DFT results

| Compound | Symmetry | System | Functional | Specific surface energy [J m-2] |
|---|---|---|---|---|
| ordered MgZr₀.₅Ti₀.₅(110) surface | P4mm | 8.4 Å thick | DFT-PBEsol | 1.35 |
| AlZnTi₂(110) surface | P4/mmm | 9.9 Å thick | PET-OMat-S (machine-learned potential) | 1.59 |